Calculations on the Ca_Y defect in cubic yttrium(III) oxide (space group Ia-3, No. 206) (charge 0, spin 1/2, on the Y site with 6 O at a mean 2.28 Å, about C1 symmetry, nucleus: Ca with 6 O at 2.29 to 2.52 Å, part of the defect, 2.52 Å from the atom with the most spin) with HSE06 (remark: a lower, rearranged state exists) yield a quadrupole coupling constant e²qQ/h of ⁴³Ca of -4.34 MHz, a η of 0.32, a ∫(ρ↑ − ρ↓) dV over the atom's Voronoi cell of 0.000 electrons, a site-projected net spin of s character (PAW sphere) of -0.001 electrons, a p contribution to the site's PAW-sphere spin magnetisation of 0.001 electrons and a d-projected spin magnetization within the atom's PAW sphere of -0.001 electrons.